crystal, case, method, remark, result
clean TiN(100) surface, "reaction Si2Cl6 → Si(SiCl3)Cl2* + Cl* at a full inhibitor layer of aniline (bound by aniline → C6H6N* + ½ H2; 4.5 per nm²), in-plane cell area 1.78 nm²", r²SCAN+rVV10, -, Bader charge of the reacting Ti atom at the transition state 1.89 e; Bader charge of the reacting Si atom at the transition state 2.39 e; Bader charge of the reacting Cl atom at the transition state -0.73 e
bare C54 TiSi2(001) surface, "reaction Ru(C6H6)(chd) → C12H13Ru* + H* (by C-H scission; Ru(C6H6)(chd) = (benzene)(1,3-cyclohexadiene)ruthenium), in-plane cell area 1.57 nm²", r²SCAN+rVV10, the slab has a lower form, Bader charge of the reacting Ti atom at the transition state 1.39 e; Bader charge of the reacting C atom at the transition state -0.41 e; Bader charge of the reacting H atom at the transition state -0.40 e